Computed values

| crystal | case | method | remark | adsorption energy of the intact molecule, negative when bound [eV] |
|---|---|---|---|---|
| amorphous Si3N4 with 4.3 NH2 and 4.3 NH per nm² | bis(ethylcyclopentadienyl)ruthenium adsorbed on a full inhibitor layer of acetic acid (bound by AcOH + NH2* → C2H3O2* + NH3; 4.3 per nm²), 1.16 nm² cell | HSE06-D3(BJ)//r²SCAN+rVV10 | not checked against measurements; one patch of a glass that a learned potential made; the slab has a lower form | -0.81 |
| bare W(110) | trichloro(cyclopentadienyl)hafnium adsorbed, 1.13 nm² cell | rev-vdW-DF2//r²SCAN+rVV10 | this method missed its lab check on desorption; the adsorbed molecule has a nearly broken bond | -2.86 |
| methylated a-SiO2 representing SiOCH, with surface densities of 2.8 nm⁻² for Si-CH3 and 1.4 nm⁻² for OH | 3-hexyne adsorbed, supercell area of 1.45 nm² | rev-vdW-DF2//r²SCAN+rVV10 | not checked against measurements; one patch of a glass that a learned potential made; the slab may have a lower form | -0.73 |
| amorphous Al2O3 with 7.2 OH/nm² | WF6 adsorbed on a full inhibitor layer of acetic acid (bound by AcOH + OH* → C2H3O2* + H2O; 5.4 per nm²), supercell area of 1.11 nm² | r²SCAN+rVV10 | not checked against measurements; one patch of a glass that a learned potential made; the reference layer relaxed to a lower form; the slab has a lower form | -0.56 |
| bare Ru(0001) | HfI4 adsorbed on a full inhibitor layer of aniline (bound by aniline → C6H6N* + ½ H2; 1.9 per nm²), 1.57 nm² cell | optB88-vdW//r²SCAN+rVV10 | not checked against measurements | -1.80 |
| bare C54-TiSi2(001) | HfCl4 adsorbed on a full inhibitor layer of bis(dimethylamino)dimethylsilane (bound by SiMe2(NMe2)2 → SiC4H12N* + C2H6N*; 1.3 per nm²), 1.57 nm² cell | optB88-vdW//r²SCAN+rVV10 | not checked against measurements; it binds more strongly between the inhibitors; the slab has a lower form | -0.49 |
| bare (111) face of copper | tricarbonyl(trimethylenemethane)ruthenium adsorbed on a full inhibitor layer of butylamine (bound by BuNH2 → C4H10N* + ½ H2; 6.1 per nm²), less one molecule per cell,, supercell area of 1.48 nm² | r²SCAN+rVV10 | not checked against measurements | -0.53 |
| bare (110) face of molybdenum | bis(acetylacetonato)dioxomolybdenum adsorbed on a full inhibitor layer of bis(dimethylamino)dimethylsilane (bound by SiMe2(NMe2)2 → SiC6H17N2* + ½ H2; 2.0 per nm²), supercell area of 1.54 nm² | optB88-vdW//r²SCAN+rVV10 | not checked against measurements; it binds more strongly between the inhibitors; the adsorbed precursor is ionized, so this holds only at about one per cell | -1.37 |
| amorphous TiO2 with 4.1 OH/nm² | bis(ethylbenzene)molybdenum adsorbed, supercell area of 1.46 nm² | rev-vdW-DF2//r²SCAN+rVV10 | not checked against measurements; an electron probably moves on adsorption; one patch of a glass that a learned potential made; the adsorbed molecule is an ion | -1.43 |
| OH-covered Cu2O(100) (5.6 bridging OH per nm²), a model for native Cu oxide | tetrakis(dimethylamido)hafnium adsorbed on a full inhibitor layer of 3-hexyne (bound by hexyne + H* → C6H11*; 2.8 per nm²), supercell area of 1.43 nm² | rev-vdW-DF2//r²SCAN+rVV10 | not checked against measurements | -0.49 |
| amorphous HfO2 with 6.7 OH/nm² | hexamethyldisilazane adsorbed, supercell area of 1.19 nm² | optB88-vdW//r²SCAN+rVV10 | not checked against measurements; one patch of a glass that a learned potential made | -1.21 |
| hydroxylated m-ZrO2(-111) with 4.5 × 10¹⁴ bridging OH/cm² | dimethylbis(methylcyclopentadienyl)hafnium adsorbed, supercell area of 1.33 nm² | rev-vdW-DF2//r²SCAN+rVV10 | not checked against measurements | -0.92 |
| TiN(111), with a full layer of NH in the places of the next N | butanethiol adsorbed, 0.93 nm² cell | r²SCAN+rVV10 | not checked against measurements | -0.60 |
| wurtzite CoO(0001) with 5.7 bridging OH per nm² (a model of cobalt's native oxide) | 3-hexyne adsorbed, 1.40 nm² cell | optB88-vdW//r²SCAN+rVV10 | not checked against measurements; this method nearly closes the oxide's gap | -0.74 |
| W native oxide, modeled as a-WO3 with 4.1 OH/nm² | tricarbonyl(2,3-dimethylbutadiene)ruthenium adsorbed, supercell area of 1.46 nm² | rev-vdW-DF2//r²SCAN+rVV10 | not checked against measurements; one patch of a glass that a learned potential made | -0.70 |
| amorphous MoO3 with 4.1 OH per nm² (a model of molybdenum's native oxide) | Mo(CO)6 adsorbed, 1.46 nm² cell | r²SCAN+rVV10 | not checked against measurements; one patch of a glass that a learned potential made | -0.72 |